Simulation summary

## graphite(0001) surface, one impact of a neutral 36 eV Ar atom, perpendicular impact on a slab at 0 K, lateral offsets of 0.08 and 1.36 Å from two uppermost C atoms, depth positive below the highest host atom and negative above
r²SCAN molecular dynamics results
remark: one trajectory, not a mean
potential energy gain after 65.7 fs: 19.35 eV
potential energy gain after 78.4 fs: 15.56 eV
potential energy gain after 88 fs: 13.14 eV
potential energy gain after 97.8 fs: 15.98 eV
potential energy gain after 139.9 fs: 12.78 eV

## clean (110) surface of aluminum, recoil ejection of Al from the surface, E_recoil = 4.102 eV, directed along the outward normal, on the topmost Al (7 Al–Al bonds to the slab), A_cell = 0.90 nm², T = 0 K, single run
r²SCAN molecular dynamics results
potential energy gain after 92.94 fs: 3.32 eV
potential energy gain after 116.28 fs: 3.54 eV

## clean (111) surface of platinum, one impact of a neutral 14.3 eV Xe atom, 45° off normal, 0 K slab, initial line of flight 0.89 and 1.11 Å from two Pt atoms of the top layer, depth z positive into the slab from the outermost host atom
r²SCAN molecular dynamics results
remark: one trajectory, not a mean
potential energy gain after 291.2 fs: 3.67 eV

## adsorbate-free monoclinic HfO₂(-111), one impact of a neutral 25 eV Ar atom, normally incident, aimed 0.83 Å from O at depth 1.0 Å and 1.46 Å from Hf at depth 1.5 Å, substrate temperature 0 K, depths relative to the highest substrate atom, negative above it
r²SCAN molecular dynamics results
remark: one trajectory, not a mean
potential energy gain after 1.2 fs: -0.03 eV
potential energy gain after 7.1 fs: 0.00 eV
potential energy gain after 13 fs: 0.45 eV
potential energy gain after 19.1 fs: 2.99 eV
potential energy gain after 25.9 fs: 8.06 eV
potential energy gain after 36.3 fs: 14.16 eV

## p(2×2)-reconstructed clean Si(100) with buckled dimers, one impact of a neutral 5 eV Cl atom, normally incident on a substrate at 0 K, aimed 0.1 Å off the outermost silicon atom, along a line 0.10 Å from top-layer silicon and 1.82 Å from silicon 1.4 Å beneath the top, depths from the outermost substrate atom, negative on the vacuum side
r²SCAN molecular dynamics results
remark: one trajectory, not a mean
potential energy gain after 109.2 fs: 1.82 eV
potential energy gain after 148.2 fs: 2.59 eV
potential energy gain after 205 fs: 0.44 eV
potential energy gain after 245.8 fs: -0.19 eV
potential energy gain after 269.8 fs: -0.53 eV
potential energy gain after 329.8 fs: 0.07 eV

## (2×1)-reconstructed Si₀.₅Ge₀.₅(100) surface with every dimer atom capped by a single H, recoil ejection of SiH from the surface, SiH launched as a whole with 8.318 eV along the outward normal, its Si having 3 bonds to surface Ge and lying 1.47 Å below the outermost atom, 1.22 nm² surface cell, T = 0 K, single trajectory
r²SCAN molecular dynamics results
potential energy gain after 7.36 fs: 1.00 eV
potential energy gain after 15.29 fs: 2.99 eV
potential energy gain after 24.3 fs: 4.67 eV
potential energy gain after 35.74 fs: 5.43 eV
potential energy gain after 50.16 fs: 5.64 eV
potential energy gain after 68.51 fs: 6.29 eV

## clean (110) surface of tungsten, one impact of a neutral 35 eV Ar atom, incidence: normal, impact parameters: 0.87 Å (first-layer W) and 0.84 Å (W, 2.1 Å deep), slab temperature: 0 K, depth origin: topmost host atom, positive downward
r²SCAN molecular dynamics results
remark: one trajectory, not a mean
potential energy gain after 1 fs: -0.03 eV
potential energy gain after 6 fs: 0.00 eV
potential energy gain after 11 fs: 0.21 eV
potential energy gain after 16 fs: 1.28 eV
potential energy gain after 21.3 fs: 8.01 eV
potential energy gain after 26.4 fs: 22.03 eV

## β-Si3N4(0001) with 6.0 NH2 and 6.0 NH per nm², then modified (added HCl: 0.7 per nm²), recoil ejection of Cl from the surface, kick along the outward normal to the Cl atom, which has no covalent bonds to the surface and is outermost, 1.50 nm² cell at 0 K, one trajectory after a recoil of 5.736 eV
r²SCAN molecular dynamics results
potential energy gain after 10.3 fs: 0.22 eV
potential energy gain after 19.3 fs: 0.60 eV
potential energy gain after 28.3 fs: 0.99 eV
potential energy gain after 38.8 fs: 1.36 eV
potential energy gain after 49.3 fs: 1.66 eV

## Mo(110), with half a layer of O in threefold hollows (2×1), recoil ejection of Mo from the surface, kick along the outward normal to the Mo atom, which has 10 Mo-Mo and 1 Mo-O bonds to the surface and lies 1.20 Å below the highest atom, 1.12 nm² cell at 0 K, one trajectory after a recoil of 9.246 eV
r²SCAN molecular dynamics results
potential energy gain after 122.28 fs: 7.18 eV
potential energy gain after 161.28 fs: 7.52 eV
potential energy gain after 206.28 fs: 7.78 eV
potential energy gain after 260.28 fs: 7.54 eV

## clean (111) surface of copper, one impact of a neutral 75 eV Ar atom, normally incident on a substrate at 0 K, aimed 0.1 Å off the outermost copper atom, along a line 0.10 Å from top-layer copper and 1.36 Å from copper 2.1 Å beneath the top, depths from the outermost substrate atom, negative on the vacuum side
r²SCAN molecular dynamics results
remark: the pseudopotentials make the closest collision's repulsion too high; one trajectory, not a mean
potential energy gain after 0.7 fs: -0.03 eV
potential energy gain after 4.1 fs: -0.02 eV
potential energy gain after 7.5 fs: 0.15 eV
potential energy gain after 10.9 fs: 1.36 eV
potential energy gain after 14.5 fs: 15.38 eV
potential energy gain after 17 fs: 46.75 eV

## bare α-MoO3(010), recoil ejection of O from the surface, 1.29 nm² slab at 0 K, outermost O with 1 bond to substrate Mo, launched at 7.439 eV along the outward normal, single run
r²SCAN molecular dynamics results
potential energy gain after 6.2 fs: 3.05 eV
potential energy gain after 14.95 fs: 5.25 eV
potential energy gain after 28.15 fs: 6.31 eV
potential energy gain after 45.93 fs: 6.61 eV

## monolayer of MoS2, one impact of a neutral 15 eV Ar atom, incident along the normal, aimed at a point 0.1 Å from the middle of the widest gap between the top atoms, on a line that passes 1.73 Å from S at the top and 1.87 Å from S at the top, slab at 0 K, depths below the host's highest atom, negative above it
r²SCAN molecular dynamics results
remark: one trajectory, not a mean
potential energy gain after 78.1 fs: 9.63 eV
potential energy gain after 93.9 fs: 7.07 eV
potential energy gain after 106.7 fs: 5.74 eV
potential energy gain after 119.1 fs: 6.14 eV
potential energy gain after 161.2 fs: 4.11 eV

## initially bare TiN(100), then modified (N replaced by 2 O: 5.6 per nm²), recoil ejection of O from the surface, O atom 0.02 Å below the topmost atom, with 2 O-Ti bonds to the surface, 11.93 eV recoil along the outward surface normal, 0.71 nm² cell, 0 K, single trajectory
r²SCAN molecular dynamics results
potential energy gain after 4.6 fs: 1.62 eV
potential energy gain after 9.68 fs: 3.68 eV
potential energy gain after 14.42 fs: 4.89 eV
potential energy gain after 20.62 fs: 5.80 eV
potential energy gain after 27.34 fs: 6.47 eV
potential energy gain after 34.65 fs: 7.00 eV

## rearranged form of amorphous SiO2 with F, one impact of a neutral 35 eV Ar atom, normally incident, aimed 0.56 Å from F at depth 1.4 Å and 0.92 Å from Si at depth 2.3 Å, substrate temperature 0 K, depths relative to the highest substrate atom, negative above it
r²SCAN molecular dynamics results
remark: the total energy wasn't well conserved; one trajectory, not a mean; a learned potential made the glass
potential energy gain after 37.8 fs: 16.51 eV
potential energy gain after 53.8 fs: 16.62 eV
potential energy gain after 122.9 fs: 21.58 eV
potential energy gain after 211.4 fs: 18.65 eV
potential energy gain after 327.9 fs: 16.35 eV
potential energy gain after 453.9 fs: 14.18 eV

## adsorbate-free MgO(100), recoil ejection of O from the surface, single recoil event of 11.16 eV, outermost O knocked outward at 0° to the surface normal, 5 O-Mg bonds to the substrate, 1.41 nm² supercell at 0 K
r²SCAN molecular dynamics results
potential energy gain after 49.08 fs: 8.89 eV
potential energy gain after 60.08 fs: 9.18 eV